Simulation summary

crystal, symmetry, functional, remark, result
Cu2AlSe3, "Cc, monoclinic", Boltzmann equation in r2SCAN, "without scattering by electrons; metallic, and in good metals electrons carry most of the heat; the lattice part leaves out scattering by electrons, so may be too high", ratio of largest to smallest principal lattice thermal conductivity at room temperature from the phonon Boltzmann equation at the r²SCAN level 1.13; lowest principal lattice thermal conductivity at room temperature from the phonon Boltzmann equation with r2SCAN force constants 7.66 W/m·K; mean κ_lat at room temperature obtained by solving the phonon Boltzmann equation with r2SCAN force constants 8.07 W/m·K; average lattice thermal conductivity at room temperature for a grain size of 20 nm (r2SCAN) 1.81 W/m·K
ZnMnGa4Se8, "P-4, tetragonal", Boltzmann equation in r2SCAN+rVV10, without scattering by spins, "ratio of largest to smallest principal lattice thermal conductivity at room temperature from the phonon Boltzmann equation at the r²SCAN level 1.29; lowest principal lattice thermal conductivity at room temperature from the phonon Boltzmann equation with r2SCAN force constants 5.99 W/m·K; r²SCAN+rVV10 κl,avg at room temperature 6.57 W/m·K"